DFT results

Calculations on polar orthorhombic (Pca21) Hf0.5Zr0.5O2 with Al on 6.25% of the cation sites, Gd on 6.25% of the cation sites and compensating vacancies on 3.12% of the O sites (stress-free, one quasi-random Hf14Zr14Al2Gd2O62 cell) with HSE06 on r2SCAN+rVV10 geometries (remark: not checked against measurements; 4f levels left out) yield a calculated bandgap (counting any defect levels) of 5.1 eV.

With LAK on r2SCAN geometries, we obtain for lutetium-doped R3m InGaZnO4 with a dopant concentration of 1.4×10²¹ cm⁻³ (11.1% of the gallium sites) (crystal with Ga and Zn in separate layers, periodic array of neutral dopants, at the undoped r2SCAN lattice, no spin-orbit coupling) (remark: not checked against measurements) a number of free charge carriers in the host bands per impurity atom of 0.00.

Calculations on fluorine outdiffusion at the tungsten (100) surface (1.2 F atoms/nm², from its most stable site 2.15 to 4.3 Å deep to that up to 2.15 Å deep) with BEEF-vdW on rescaled rev-vdW-DF2 geometries (remark: not checked against measurements) yield an overall activation energy (no ZPE) of 0.05 eV.

With ωB97M-V/SMD//B3LYP-D4, we obtain for the splitting of the Ti–N bond of Ti(OH)3-NHTi(OH)3 (a molecular model of the oxidised surface of titanium nitride) on reaction with NH3 in water (3 further explicit waters, etchant at 1 mol/L, a path on which the metal first binds the new group) (remark: this method missed its lab check; includes the metal's uptake of water; the metal may hold too few waters; forms with a further bridge, which can be much lower, were left out) an electronic energy of TS1 (Ti–N bond formation) relative to the isolated reactants of -90.7 kJ/mol, a relative electronic energy of the intermediate with the bond uncleaved and a new ligand other than water at the metal center (separated reactants = 0) of -125.5 kJ/mol and a ΔE_elec of the product complex vs. separated reactants of -168.1 kJ/mol.

With r2SCAN+rVV10, we obtain for the etch step Br2(g) → Br (on 1 O) + Br (on 1 Zr) (Br2 breaking its Br-Br bond) on bare monoclinic ZrO2(-111) (1.33 nm² cell) a TS bond distance of the Br–Br bond cleaved in the reaction of 3.19 Å.

Calculations on an O atom (neighbours Ga at 1.84 Å (which has 4 O), Ga at 1.90 Å (4 O), In at 2.11 Å (5 O); 2.45 Å from the defect) at an O vacancy (charge +2; the missing O was bonded to 2 In and 2 Ga; nearest metals Ga at 2.3 Å, In at 2.4 Å, Ga at 2.4 Å, In at 2.4 Å and Ga at 3.3 Å) in indium gallium oxide (amorphous, 1 In per 2 Ga) with HSE06 ΔSCF on r2SCAN geometries (remark: not checked against measurements; a learned potential made the glass; without the cell's charged background, about 0.2 eV higher per unit of positive charge) yield a ΔBE(O 1s) relative to the O mean in the defect-free film of 0.34 eV.

With B3LYP-D4/C-PCM, we obtain for the intermediate in the aqueous cleavage of the Si-O bond of Si(OH)2-O in the ring Si(OH)2O(SiH2O)4 (a cluster model of SiO2) by F⁻ with NH4⁺ (3 further explicit waters, etchant at 1 mol/L, its parts already together, associative path; at this point: adduct) a Si–O_LG distance (LG: leaving group) of 1.764 Å, a length of the new Si-F bond of 1.734 Å and an angle of the new bond relative to the bond to the leaving group of 178 degrees.

Calculations on Sn on Se's site in MgZn3Se4 (P-43m) (an ordered alloy) with r2SCAN with HSE06 band edges (remark: the host's gap may be too narrow) yield an E(+/0) - E_VBM of 1.10 eV, a donor ionization energy (+/0) of 1.53 eV, an acceptor ionization energy (0/-) of 1.82 eV and an E_CBM - E(0/-) of 0.82 eV.

Calculations on Pd on Ti's site in rutile TiO2 (P42/mnm) (net spin 0 μB at charge 0 and 1 μB at charge -1) with r2SCAN (remark: depends on the cell's size; such values missed their lab check) yield a relaxation energy in charge state 0, from the equilibrium geometry of charge state -1 of 0.77 eV, an electron–phonon coupling strength (Huang–Rhys factor) in charge state 0, from the geometry of charge state -1 of 16, an effective vibrational energy ħΩ of the charge 0 state along the 0/-1 configuration coordinate of 40 meV, a relaxation energy in charge state -1, from the equilibrium geometry of charge state 0 of 0.69 eV, an electron–phonon coupling strength (Huang–Rhys factor) in charge state -1, from the geometry of charge state 0 of 14 and an effective vibrational energy ħΩ of the charge -1 state along the 0/-1 configuration coordinate of 37 meV.

Calculations on CH3C(O)CHCHCHCH* + O* -> CH2C(O)CHCHCHCH* + OH* on Pt (111) with RPBE//rev-vdW-DF2 (remark: not checked against measurements) yield a ΔE of reaction with adsorbates at infinite separation of 0.05 eV.

Calculations on an O atom (bonded to 3 In; to 2 In and 1 Ga without the defect; 1.71 Å from the defect) at an O vacancy (charge +2; the missing O was bonded to 3 In and 1 Zn; nearest metals In at 2.3 Å, In at 2.3 Å, Zn at 2.5 Å, In at 2.5 Å and Ga at 3.4 Å) in amorphous 3:2:1 indium-gallium-zinc oxide with r2SCAN (remark: such values missed their lab check; a learned potential made the glass; includes a lasting rearrangement of the glass) yield an oxygen-17 quadrupolar coupling C_Q of 4.43 MHz and an asymmetry parameter of the nuclear quadrupole interaction of 0.34.

Calculations on Se on Si's site next to interstitial F in diamond cubic Si (Fd-3m) (charge 0, spin 1/2, about Cs symmetry, nucleus: Si with 4 Si at 2.34 to 2.36 Å, 5.79 Å from the atom with the most spin, mean of 2 alike) with HSE06 (remark: probably depends on the cell's size; sensitive to the k-mesh; the isotropic part lacks core polarization) yield an eigenvalue of A(²⁹Si) closest to zero of -16.0 MHz, a ²⁹Si hyperfine parameter A2 (principal values ordered by magnitude) of -16.2 MHz and a ²⁹Si HF tensor principal value Aii (largest in magnitude) of -16.7 MHz.

With HSE06//r2SCAN+rVV10, we obtain for the reaction 1/2 O2(g) → O(surface) on O-covered InP(110) at a coverage of 24.5 O atoms/nm², starting from the clean surface (1.47 nm² cell) (remark: r2SCAN+rVV10 missed its lab check on metals; a rebuilt layer, which a real surface needn't reach) a mean differential reaction energy over the range from zero to this coverage of -2.88 eV and an incremental reaction energy, averaged from 16.3 per nm² up to this coverage of -2.77 eV.

With RPBE on r2SCAN geometries, we obtain for Ir diffusion via vacancies in Ti5Si3 (P63/mcm) (on Ti's site, paired with a vacancy of Ti) (remark: not checked against measurements) an impurity–vacancy binding energy (positive if attractive) of 0.31 eV.

With r2SCAN+rVV10, we obtain for the reaction Se-Se + HF → Se-F + H-Se of one molecule with one Se-Se bond in amorphous-phase As2Se3 (at one 2.35 Å bond picked for a low transition state, for a low product and as typical, with the attacked Se bonded to 1 Se and 1 As, and the leaving Se to 1 Se and 1 As at an angle of 101° to the bond, at the transition state) (remark: a learned potential made the glass; other bonds change too; the highest of 2 saddles; the attacked bond doesn't fully break) a wavenumber of the imaginary mode with the remaining glass immobilised of 127 cm⁻¹, an interatomic distance between the attacked and leaving selenium atoms of 2.48 Å, a distance between the attacked Se and the F of the molecule of 2.30 Å, a distance of the transferred hydrogen atom from the molecule's fluorine atom of 4.44 Å and a distance between the leaving-group selenium and the transferring hydrogen of 1.49 Å.

With HSE06-D3(BJ)//r2SCAN+rVV10, we obtain for the etch step (*O)SiF3 + HCl(g) → *OH + SiClF3(g) (HCl breaking the last Si-O back bond; once the site has reacted with 2 HF) on α-SiO2 (cristobalite) (101) functionalized with 4.9 NH2 groups per nm² (1.63 nm² cell) (remark: the surface is metastable, as it has a lower form) a lowest unoccupied orbital energy ε_LUMO of the slab relative to E_vac (post-step, any volatile product removed) of -0.73 eV.

Calculations on wurtzite AlN with Mg on an Al site paired with a vacant N site at the 180° domain wall on (11-20) (the armchair inversion boundary, charge +2, defect at (0.333, 0.667, 0) and (-0.333, 0.333, 0) of the non-polar parent's cell, one defect per 107 Å² of wall, wall moving held flat) with PBEsol on r2SCAN+rVV10 geometries (remark: not checked against measurements; uncorrected for its images' field, which can attract the wall) yield an overall barrier to wall passage through the defect, lower-barrier direction of 2.196 eV and an overall migration barrier of the domain wall past the defect in the harder direction of 2.382 eV.

Calculations on the gas-phase ligand exchange W((CH3)3CN)2(N(CH3)2)2 + Si2H6 → WH((CH3)3CN)2(N(CH3)2) + CH3N(CH3)SiH2SiH3 with r2SCAN-D4//ωB97X-D3(BJ) (remark: not checked against measurements) yield a Δ‡H at 298 K (singlet PES, referenced to separated reactants) of 38.3 kJ/mol.

With r2SCAN+rVV10//rev-vdW-DF2, we obtain for *CH3CH2CH3 → *CH3CH2CH2 + *H on Ni2Al3(10-11) (Al-terminated) (remark: not checked against measurements) a ΔE of reaction with adsorbates at infinite separation of -0.49 eV.

With r2SCAN+rVV10, we obtain for the reaction N2H4 → NHNH2* + H* (dissociative adsorption) on adsorbate-free amorphous InGaZnO4 (1.16 nm² cell) (remark: not checked against measurements; one patch of a glass that a learned potential made) an adsorption energy E_ads of the reactant (negative = exothermic) of -2.18 eV, an energy change on forming the product from the separated reactants of -1.42 eV and an energy of reaction from the separated reactants to the product, minimized over the sites tried of -2.01 eV.

Calculations on the reaction In* + 3 F* + en(g) → In vacancy + InF3(en)(g) (en = ethylenediamine) at a top In atom (originally bonded to 3 O and 3 F) on surface-fluorinated bixbyite In2O3(111) (F coverage: 3.4 atoms/nm²) (1.78 nm² cell) with r2SCAN+rVV10 (remark: not checked against measurements) yield a ΔE_overall per atom removed of 4.35 eV.

With r2SCAN, we obtain for an additional molybdenum atom in the amorphous Al2SiO5 matrix (charge +2, mean over cells' lowest sites) (remark: a learned potential made the glass) a net Bader charge of Mo of 1.45 e and a total magnetic moment of 4 μB.

With r2SCAN, we obtain for an O atom (bonded to 2 In and 1 Zn at 1.89 to 2.09 Å) in amorphous In-Zn oxide (In:Zn = 5:1) (defect-free, quenched sample 5) (remark: such values missed their lab check; a learned potential made the glass) an oxygen-17 quadrupolar coupling C_Q of 5.37 MHz and an asymmetry parameter of the nuclear quadrupole interaction of 0.50.

With HSE06, we obtain for the Y–W complex (Y_Hf–W_Hf) in m-HfO2 (charge 0, spin 1/2, about C1 symmetry, nucleus: Hf with 7 O at 2.04 to 2.23 Å, 3.4 Å from the atom with the most spin) (remark: hardly checked against measurements for such a metal; the isotropic part lacks core polarization) a principal component of A(¹⁷⁷Hf) with the smallest absolute value of 25.5 MHz, a ¹⁷⁷Hf A-tensor eigenvalue of intermediate magnitude of 26.3 MHz and a hafnium-177 hyperfine interaction tensor eigenvalue farthest from zero of 28.7 MHz.

Calculations on a stack of 6 WSe2 monolayers in AbA BcB CaC BcB CaC BcB order (sites lettered from the bottom, anions in capitals) with r2SCAN+rVV10 (remark: not checked against measurements) yield a share of the VBM partial charge density in layer 6 from the bottom of 4 %, a conduction band edge Ec at 0.56 of the Γ–K distance from the zone center, relative to the vacuum level on the upper side of -3.806 eV, a layer 1 contribution to the CBM (layers counted from the bottom) of 11 %, a layer 2 contribution to the CBM (layers counted from the bottom) of 22 %, a layer 3 contribution to the CBM (layers counted from the bottom) of 23 % and a layer 4 contribution to the CBM (layers counted from the bottom) of 26 %.

With harmonic transition-state theory on rev-vdW-DF2, we obtain for cyclo[CCHCH(O)CHCH](ads) + O(ads) → cyclo[CCCHCH(O)CH](ads) + OH(ads) on Rh(100) (remark: this method missed its lab check on barriers) a log10 of the site-normalized forward rate constant in s⁻¹ at unit coverages, 200 °C of 1.3, a log10 of the site-normalized forward rate constant in s⁻¹ at unit coverages, 300 °C of 3.3, a log10 of the site-normalized forward rate constant in s⁻¹ at unit coverages, 400 °C of 4.7 and a log10(k_rev/s⁻¹) at 300 °C, per site at unit coverages of 4.3.

With PBEsol, we obtain for the band of the rock of CH3 bonded to Ru and Si (mixed with the rock of CH3 bonded to Si; the highest in wavenumber of 3 such; one mode per cell) at the reacting site before the step Cl* + SiMe3* → SiMe3Cl (earlier: SiMe3Cl dissociates at its bond to Cl) on bare Ru(0001) (1.0 nm² cell) (remark: not checked against measurements) an integrated IR absorption intensity per cell, polarised along the surface normal of 37 km/mol.

With rev-vdW-DF2, we obtain for the reaction Al(CH3)2Cl* → Al(CH3)2* + Cl* on Al/Ni-terminated NiAl(110) precovered with 7.5 CH3 per nm² (0.94 nm² cell) (remark: this method missed its lab check on clean surfaces' barriers; the layer has a lower arrangement that the search missed; the barrier may be far too high, as the path may not begin at the reactant's lowest pose; the layer rearranges into a higher form than its reference, and a lower one may exist; it binds differently on the clean surface) a transition-state energy relative to that on the clean surface, both referenced to the gas phase of 1.19 eV.

Calculations on a Zn atom (bonded to 4 O; to 5 O without the defect; 2.82 Å from the defect) at interstitial H (charge -1; as a hydroxyl; nearest metals Zn at 2.5 Å, In at 2.7 Å, Zn at 2.7 Å, Zn at 2.8 Å and In at 3.1 Å) in amorphous 2:1:3 indium-gallium-zinc oxide with r2SCAN (remark: such values missed their lab check; a learned potential made the glass; metals trap two of the electrons, and in HSE06 such forms are almost never as stable as charge +1; includes a lasting rearrangement of the glass) yield a QCC C_Q for Zn-67 of -24.0 MHz and an asymmetry parameter of the nuclear quadrupole interaction of 0.42.

With HSE06, we obtain for an O vacancy with added F near the interface of amorphous La2O3 on amorphous SiO2 (3.1 Å into the amorphous La2O3 from interface 1) (remark: one site in one model; a lower structure may be missing; not checked against measurements) a binding energy of F relative to a free F atom (positive if bound), Fermi level at the VBM of amorphous La2O3 of 3.17 eV and a detachment energy of fluorine as a free atom when the Fermi level lies at midgap of amorphous La2O3 of 5.53 eV.

Calculations on the band of the bend of CH bonded to two C and Mo (mixed with the bend of CH bonded to two C and two Mo; the 3rd highest in wavenumber of 6 such; 2 modes per cell) at the reacting site after the step aniline → NHPh* + H* (aniline dissociates at a bond to H) on bare Mo(110) surface (1.1 nm² cell) with r2SCAN+rVV10 (remark: such values missed their lab check in r2SCAN+rVV10; the product may have lower forms) yield a harmonic vibrational frequency (intensity-weighted average) of 1088 cm⁻¹ and a harmonic frequency with H replaced by D of 795 cm⁻¹.

With LAK on r2SCAN geometries, we obtain for an O atom (bonded to 3 Ga; 3.94 Å from the defect) at an O vacancy holding two H (charge +2; as one H on metal and a hydroxyl; the missing O was bonded to 1 In, 1 Ga and 1 Zn; nearest metals Ga at 2.1 Å, Zn at 2.2 Å, In at 2.7 Å, Ga at 2.8 Å and Zn at 3.1 Å) in amorphous 1:4:1 indium-gallium-zinc oxide (remark: such values missed their lab check; a learned potential made the glass) an oxygen-17 quadrupolar coupling C_Q of 5.73 MHz.